compound  space group  functional  result
MgLaB5O10  P21/c  HSE06  computed band gap 7.80 eV
K6ZnO4  P63mc  r2SCAN shifted to the HSE06 gap  onset of direct absorption at 1 per μm 3.08 eV; computed onset above band gap 0.05 eV; onset of direct absorption at 10 per μm 3.62 eV; direct absorption at 589 nm 0.00 per μm; efficiency of an ideal solar cell 0.5 μm thick by direct absorption 3.7 %
Li2Mn3CrO8  C2/m  r2SCAN+U  effective density of valence states at 300 K 8.4e+19 per cm³; distance to the next valence band of its spin 1.78 eV; distance to the valence top of the other spin 0.79 eV
C20H18CoN6O10  P-1  HSE06  computed band gap 3.50 eV
La-Ir-Zn compound La4Ir2Zn  Cm  r²SCAN  elastic constant (C46) 3.2 GPa
Nb-Au-Al compound Nb6AuAl  Pm-3  r²SCAN  log moment slope with log volume 5.17; hydrostatic bulk modulus 179 GPa
Rb3PaSn2S6 (rubidium protactinium tin sulfide)  C2/m  r2SCAN+rVV10 shifted to the HSE06 gap  computed onset above band gap 0.55 eV; onset of direct absorption at 10 per μm 3.06 eV; direct absorption at 589 nm 0.00 per μm; efficiency of an ideal solar cell 0.5 μm thick by direct absorption 8.8 %
Ni-Pt compound NiPt3  C2/m  r²SCAN  states at Fermi level with spin-orbit coupling 0.88 per eV per atom; cohesive energy with spin-orbit coupling 5.07 eV/atom
ZrHfP2S2  Imm2  r²SCAN  states at the Fermi level per eV per atom of its element (Hf 5d) 0.26; states at the Fermi level per eV per atom of its element (Zr 4d) 0.29; states at the Fermi level per eV per atom of its element (P 3p) 0.13; states at the Fermi level per eV per atom of its element (S 3p) 0.052
Ni2Se3  P-31c  r²SCAN  magnetic moment 0.06 μB/atom
SnNbSe2 (tin niobium selenide)  P-6m2  r²SCAN  mean Bader basin volume (Sn) 30.1 Å³; mean Bader basin volume (Nb) 14.2 Å³; mean Bader basin volume (Se) 25.4 Å³
TiTaMnCo  P4mm  r²SCAN  unscreened plasma energy of free electrons 4.14 eV; least unscreened plasma energy over polarisations 4.02 eV; lowest plasmon 17.06 eV; sunlight absorbed by an opaque piece 46 %; daylight through a 10 nm film 14 %; width of hyperbolic range 0.00 eV